Computed values

compound, space group, system, functional, remark, result
amorphous In-Zn oxide (In:Zn = 1:5), -, "Zn atom (bonded to 2 O and 1 H; to 4 O without the defect; 1.73 Å from the defect) at interstitial H (charge -1; as H on metal; nearest metals Zn at 1.7 Å, Zn at 1.7 Å, Zn at 1.9 Å, Zn at 3.1 Å and Zn at 3.2 Å)", r2SCAN meta-GGA, such values missed their lab check; a learned potential made the glass; usually not the lowest form at this charge, ⁶⁷Zn C_Q 46.8 MHz; electric field gradient asymmetry parameter 0.89
H-terminated Si0.5Ge0.5(100)-(2×1) with one H per dimer atom, -, "etch step (*Ge)(*Si)(*SiH)GeF + HF(g) → (*Ge)(*SiH)GeF2 + *SiH (HF breaking the Ge-Si back bond), Ge bound before reaction to one F (1.77 Å), two Si (2.40 and 2.46 Å) and another Ge (2.44 Å), of which the 2.40 Å bond breaks, 1.22 nm² in-plane cell", transition-state theory on rev-vdW-DF2//r2SCAN+rVV10, r2SCAN+rVV10 missed its lab check on barriers; one random arrangement of the alloy, "base-10 logarithm of the reaction rate in s⁻¹ per unoccupied site, starting from the gaseous reactant at 1 Torr and 25 °C -16.6; base-10 logarithm of the reaction rate in s⁻¹ per unoccupied site, starting from the gaseous reactant at 1 Torr and 250 °C -8.3; base-10 logarithm of the reaction rate in s⁻¹ per unoccupied site, starting from the gaseous reactant at 1 Torr and 600 °C -3.7; base-10 logarithm of the first-order rate constant in s⁻¹ for reaction of the adsorbed reactant at 25 °C -15.1; base-10 logarithm of the first-order rate constant in s⁻¹ for reaction of the adsorbed reactant at 250 °C -3.3; base-10 logarithm of the first-order rate constant in s⁻¹ for reaction of the adsorbed reactant at 600 °C 3.0"
the reaction AlH3(N(CH3)3)* → AlH3* + N(CH3)3* on Al/Sc-terminated Al3Sc(111) precovered with 2.5 Me-amd per nm², -, "2.03 nm² cell, Me-amd: N,N'-dimethylacetamidinate", harmonic transition-state theory on optB88-vdW//rev-vdW-DF2, "the same calculation in rev-vdW-DF2 missed its lab check on clean surfaces' barriers; the layer rearranges into a higher form than its reference, and a lower one may exist; it may split as it lands; only an estimate, as no saddle converged; may be too fast, as any rise to the separated fragments isn't counted", log10 of the forward rate constant in s⁻¹ at 200 °C 8.8; log10 of the forward rate constant in s⁻¹ at 300 °C 9.7; log10 of the forward rate constant in s⁻¹ at 400 °C 10.4
Mo(110) surface with a 1/2 ML (2×1) oxygen overlayer in threefold sites, -, "C atom (in C4H9O; bonded to O and 3 C) of reacted Hf(OtBu)4 (split into C12H27HfO3 (on O) and C4H9O (on Mo)), coverage = 0.55/nm2", r2SCAN ΔSCF on r2SCAN+rVV10 geometries, not checked against measurements; other products may be lower, "core-level C 1s binding-energy shift (relative to C bonded to O and 3 C in gaseous Hf(OtBu)4, after adding the adsorbate-free surface's work function) -0.63 eV; initial-state part of the C 1s shift (relative to C bonded to O and 3 C in gaseous Hf(OtBu)4, after adding the adsorbate-free surface's work function) 1.27 eV; final-state (screening) part of the C 1s shift (relative to C bonded to O and 3 C in gaseous Hf(OtBu)4, after adding the adsorbate-free surface's work function) -1.90 eV"
a-SiO2 with 2.1 OSiMe3/nm² and 2.1 OH/nm², -, "etch step (*O)3Si(OH) + HF(g) + HF(g) → (*O)3SiF + HF(g) + H2O(g) (HF replacing OH, with a second HF as the proton's relay), Si site, reactant r(Si-O) = 1.60, 1.61, 1.62, 1.65 Å, rupture of the 1.62 Å bond, A_cell = 1.45 nm²", transition-state theory on RPBE//r2SCAN+rVV10, r2SCAN+rVV10 missed its lab check on barriers; one patch of a glass that a learned potential made; one site of one small amorphous model, base-10 logarithm of the first-order rate constant in s⁻¹ for reaction of the adsorbed reactant at 25 °C -4.6; base-10 logarithm of the first-order rate constant in s⁻¹ for reaction of the adsorbed reactant at 250 °C 2.7
Σ5 (310)[001] symmetric tilt coincidence-site-lattice boundary in CsCl-type RuAl with Al occupying the Ru site, -, "substituting on the most open Ru site, one antisite atom per 0.84 nm²", r2SCAN meta-GGA, not checked against measurements, E_seg vs. substitutional solute in bulk RuAl (E_seg < 0: segregation favored) -0.97 eV
lithium metatantalate (LiTaO3), "R3c, rhombohedral", "LiNbO3-type, uniaxial tension along [10-11], other stress components relaxed", r2SCAN meta-GGA, past the first instability in r2SCAN, transverse strain ε⊥ orthogonal to [-12-10] and the load under an applied tensile strain of 10% -0.9 %
reaction Rh(acac)(cod)* → Rh(cod)* + acac* on Rh(211) precovered with 7.9 NH per nm², -, "1.78 nm² cell, acac: acetylacetonate, cod: 1,5-cyclooctadiene", rev-vdW-DF2, this method missed its lab check on clean surfaces' barriers; the clean surface was searched harder than the layer; it binds differently on the clean surface, "change in transition-state energy from the clean surface, with both energies relative to the gas 2.92 eV"
MgZn7Se8, F-43m, "interstitial Ar, an ordered alloy", HSE06 hybrid DFT, a lower state may be missing; this method missed its lab check, only stable charge state q 0.00 e
h-boron nitride, -, "magnesium atom occupying a boron lattice site adjacent to a boron-on-nitrogen antisite, at the measured lattice, charge -1, atom: Mg with 3 N at 1.93 to 2.24 Å and 1 B at 2.31 Å, part of the defect", r2SCAN ΔSCF, "such values missed their lab check, which had only other elements; the frozen core may make Mg's shifts 10 to 20% too large; less sure, as charge may have moved towards the hole", Mg 2p core-level binding energy shift relative to substitutional Mg on the B site in charge state -1 1.50 eV; final-state contribution to the Mg 2p core-level shift relative to Mg on the B site in charge state -1 -0.21 eV
zircon-type ZrSiO4, -, "oxygen vacancy adjacent to an aluminum atom occupying a silicon lattice site, ground-state configuration in each charge state", r2SCAN meta-GGA, not checked against measurements, "relaxation volume for q = +2, EF at the VBM 5.5 Å³; Ω_rel for q = +2 with EF at the conduction-band minimum 14.3 Å³"
MgO, Fm-3m, "Ti on Mg's site, charge +1, 1 unpaired electron, no free-carrier scattering", r2SCAN + T-matrix and Boltzmann transport, this method missed its lab check on dopants that give free carriers; the defect's scattering is probably a little low; leaves out scattering by the defect's spin or reorientation, critical defect density nc for a 10% loss of lattice thermal conductivity (LTC) at 300 K 9.2e+19 per cm³